{"compound": "SnF4(001) facet", "system": "ligand transfer F* + BCl3 → Cl* + BFCl2, which hands Cl to a top Sn atom (originally bonded to 6 F; already with 2 Cl in place of as many F), simulation cell with a 1.65 nm² cross-section parallel to the surface", "method": "HSE06-D3(BJ)//r²SCAN+rVV10", "remark": "not checked against measurements; includes a rearrangement after desorption; the product has a lower form", "desorption energy (E_des) of the gas-phase product [eV]": -0.23}
{"compound": "β-phase Si3N4(0001) with mixed surface termination, 6.0 NH2 plus 6.0 NH per nm²", "system": "etch step (*N)2(*NH)Si(NH2) + HF(g) + NH3(g) → (*N)(*NH)SiF(NH2) + *NH + NH3(g) (HF breaking the Si-N back bond (to *N), with NH3 as the proton's relay), simulation cell with a 1.50 nm² cross-section parallel to the surface", "method": "rev-vdW-DF2//r²SCAN+rVV10", "remark": "not checked against measurements; a better way to the gas may need less", "desorption energy (E_des) of the gas-phase product [eV]": 0.29}
{"compound": "Si(111) terminated with one H per outermost Si atom", "system": "etch step (*Si)SiBr3 + Br(g) → *Si• + SiBr4(g) (Br• breaking the last Si-Si back bond; once the site has reacted with 2 HBr), simulation cell with a 1.15 nm² cross-section parallel to the surface", "method": "HSE06-D3(BJ)//r²SCAN+rVV10", "remark": "not checked against measurements; the path was followed in a higher electronic state", "desorption energy (E_des) of the gas-phase product [eV]": 0.59}
{"compound": "W(110) with 0.9 F per nm² on its terrace", "system": "etch step *WOF + *F → WOF2(g) (the W is an adatom, and takes F from the terrace), 1.13 nm² cell", "method": "r²SCAN+rVV10", "remark": "not checked against measurements; a structure isn't fully relaxed; its electronic state is in doubt; the open-shell product is less sure", "desorption energy (E_des) of the gas-phase product [eV]": 5.05}
{"compound": "hydroxylated m-HfO2(-111) (2.3 terminal OH nm⁻², 2.3 bridging OH nm⁻²)", "system": "reaction O-H* + Mn(EtCp)2 → O-Mn(EtCp)* + EtCpH (first ligand exchange), cell cross-section 1.31 nm² parallel to the surface", "method": "ωB97M-V//r²SCAN+rVV10", "remark": "not checked against measurements", "E_des of the gaseous product [eV]": 0.56}
{"compound": "α-quartz SiO2(10-10) with 7.6 vicinal silanols per nm²", "system": "etch step (*O)3Si(OH) + HF(g) + HF(g) → (*O)2SiF(OH) + *OH + HF(g) (HF breaking the Si-O back bond, with a second HF as the proton's relay), 1.31 nm² cell", "method": "HSE06-D3(BJ)//r²SCAN+rVV10 with a CCSD(T) cluster correction", "remark": "not checked against measurements; a better way to the gas may need less", "desorption energy of the gas-phase product [eV]": 0.68}
{"compound": "GaN(10-10) with all top-layer Ga and N atoms singly terminated by NH2 and H, respectively", "system": "etch step *Ga + *NH + HF(g) + H2O(g) → *Ga-F + *NH-H + H2O(g) (HF splitting its H-F bond over Ga and NH, with H2O as the proton's relay), computational cell spanning 0.99 nm² in the surface plane", "method": "RPBE//r²SCAN+rVV10", "remark": "not checked against measurements; a better way to the gas may need less", "desorption energy of the gas-phase product [eV]": 0.40}
{"compound": "unpassivated GaSb(110) surface", "system": "etch step *Ga + *SbH2 + HF(g) → *Ga-F + SbH3(g) (HF turning SbH2 into SbH3; once the site has reacted with 2 HF), simulation cell with a 1.58 nm² cross-section parallel to the surface", "method": "r²SCAN+rVV10", "remark": "not checked against measurements; a better way to the gas may need less; the reference surface relaxed to a lower form", "desorption energy (E_des) of the gas-phase product [eV]": 0.91}
{"compound": "Ge(110) with a single hydrogen atom chemisorbed on each first-layer germanium atom", "system": "etch step (*Ge)(*GeH)2Ge• + Br2(g) → (*Ge)(*GeH)2GeBr + Br(g) (the dangling bond taking Br from Br2), computational cell spanning 1.36 nm² in the surface plane", "method": "r²SCAN+rVV10", "remark": "not checked against measurements", "desorption energy of the gas-phase product [eV]": 0.66}
{"compound": "Si0.5Ge0.5(100)-(2×1), with one Cl on each dimer atom", "system": "etch step (*Si)GeCl3 + Cl(g) → *Si• + GeCl4(g) (Cl• breaking the last Ge-Si back bond, from the Ge side; once the site has reacted with 2 Cl2), at a site where one Ge atom starts bonded to Cl at 2.17, Cl at 2.18, Cl at 2.19, Si at 2.53 Å, 1.22 nm² cell", "method": "HSE06-D3(BJ)//r²SCAN+rVV10", "remark": "not checked against measurements; includes the strain of a crowded layer; one random arrangement of the alloy", "desorption energy (E_des) of the gas-phase product [eV]": 0.44}
{"compound": "hydroxylated α-Al2O3 substrate, (0001) face, bridging OH site density 15.3 nm⁻²", "system": "reaction O-H* + Mn(EtCp)2 → O-Mn(EtCp)* + EtCpH (first ligand exchange), cell cross-section 1.37 nm² parallel to the surface", "method": "rev-vdW-DF2//r²SCAN+rVV10", "remark": "not checked against measurements", "E_des of the gaseous product [eV]": 0.76}
{"compound": "bare ZrN(100)", "system": "etch step *Zr + *NH2 + HF(g) → *Zr-F + NH3(g) (HF turning NH2 into NH3; once the site has reacted with 2 HF), 1.36 nm² cell", "method": "r²SCAN+rVV10", "remark": "not checked against measurements; a better way to the gas may need less", "desorption energy (E_des) of the gas-phase product [eV]": 1.74}
{"compound": "MgCl2(10-14) facet", "system": "ligand transfer Cl* + Htfac → tfac* + HCl (tfac = trifluoroacetylacetonate), which hands tfac to a top Mg atom (originally bonded to 5 Cl), simulation cell with a 1.56 nm² cross-section parallel to the surface", "method": "ωB97M-V//r²SCAN+rVV10", "remark": "not checked against measurements; includes a rearrangement after desorption", "desorption energy (E_des) of the gas-phase product [eV]": -0.32}
{"compound": "α-AlF3(01-12) plus one AlF3 unit", "system": "ligand transfer F* + CCl4 → Cl* + CFCl3, which hands Cl to the added Al atom (originally bonded to 5 F), simulation cell with a 1.92 nm² cross-section parallel to the surface", "method": "ωB97M-V//r²SCAN+rVV10", "remark": "not checked against measurements; includes a rearrangement after desorption", "desorption energy (E_des) of the gas-phase product [eV]": -0.58}
{"compound": "clean rutile SnO2(110) surface", "system": "etch step *Sn + *OH + HBr(g) → *Sn-Br + H2O(g) (HBr turning OH into H2O; once the site has reacted with 1 HBr), computational cell spanning 1.29 nm² in the surface plane", "method": "r²SCAN+rVV10", "remark": "not checked against measurements; a better way to the gas may need less; sensitive to the slab's thickness", "desorption energy of the gas-phase product [eV]": 2.22}
{"compound": "hydroxylated monoclinic-phase ZrO2 (-111), bridging OH site density 4.5 per nm²", "system": "reaction O-H* + O-ZrBr3* → (O)2ZrBr2* + HBr (later ligand exchange; following O-H* + ZrBr4 → O-ZrBr3* + HBr; the grafted Zr is bonded to two O and one OH of the surface), cell cross-section 1.33 nm² parallel to the surface", "method": "rev-vdW-DF2//r²SCAN+rVV10", "remark": "not checked against measurements; may be largely strain", "E_des of the gaseous product [eV]": 0.48}